Calculated properties

HSE gives a substitutional As at the Si dangling-bond site (three N neighbours) near the interface between Si₃N₄ and the polar faces of GaN (amorphous Si₃N₄ on GaN(0001̄) (N face), interface no. 2, 1.0 Å from the interface into the Si₃N₄) (remark: one site in one model; one charge is only metastable; this method missed its lab check) an energy of the 0/-1 transition level relative to the valence-band edge of GaN of 3.36 eV.
r²SCAN predicts that an O vacancy with added 2 H near the interface of Al2O3 on GaN(0001) (4.8 Å into the amorphous Al2O3 from interface 1, the Ga face, (0001), of GaN against Al2O3) (remark: one site in one model; the passivant doesn't stay bonded at the defect; a nearby site is lower; a lower state of another sort isn't counted; the same calculation in HSE06 missed its lab check) has an energy of the +4/+2 transition level relative to the valence-band edge of GaN of 0.16 eV.
HISS gives an Al vacancy near the heterointerface of Al₀.₅Ga₀.₅N grown pseudomorphically on GaN(0001) (Al₀.₅Ga₀.₅N side of interface 2, which is the N-polar (0001̄) face of GaN, 1.0 Å in, 4 N nearest neighbours) (remark: one site in one model; the defect moves or rebonds away from this site; not converged with the cell's size; the same calculation in HSE06 missed its lab check) an energy of the +4/+3 transition level relative to the valence-band edge of GaN of 0.39 eV and an energy of the +3/0 transition level relative to the valence-band edge of GaN of 1.00 eV.
TASK gives C on Ga's site with added H near the interface of SiO2 on the polar faces of GaN (interface 1 (SiO₂ on Ga-polar GaN(0001)), 3.7 Å into the GaN) (remark: one site in one model; a metastable level in HSE06; the passivant doesn't stay bonded at the defect; the same calculation in HSE06 missed its lab check) an energy of the +2/+1 transition level relative to the valence-band edge of GaN of 1.74 eV and an energy of the +1/0 transition level relative to the valence-band edge of GaN of 1.09 eV.
HISS predicts that a Ga vacancy near the HfO₂/GaN(0001) interface (6.1 Å into the GaN from interface 1 (Ga-face (0001) GaN against HfO₂), site bonded to 4 N) (remark: one site in one model; a metastable level in HSE06; not converged with the cell's size; the same calculation in HSE06 missed its lab check) has an energy of the -2/-3 transition level relative to the valence-band edge of GaN of 2.18 eV.
TASK gives an Al vacancy near the heterointerface of Al₀.₂₅Ga₀.₇₅N grown pseudomorphically on GaN(0001) (Al₀.₂₅Ga₀.₇₅N side of interface 2, which is the N-polar (0001̄) face of GaN, 1.0 Å in, 4 N nearest neighbours) (remark: one site in one model; a metastable level in HSE06; a broken-symmetry spin state; the same calculation in HSE06 missed its lab check) an energy of the +1/0 transition level relative to the valence-band edge of GaN of 0.02 eV.
HISS gives an O vacancy near the interface of Al2SiO5 on GaN(0001) (1.5 Å into the amorphous Al2SiO5 from interface 2, the N face, (000-1), of GaN against Al2SiO5, at a site bonded to 2 Al + 1 Si) (remark: one site in one model; the defect moves or rebonds away from this site; its rebonding leaves an atom further out short of a bond; a lower structure may be missing; the same calculation in HSE06 missed its lab check) an energy of the +2/0 transition level relative to the valence-band edge of GaN of 3.79 eV.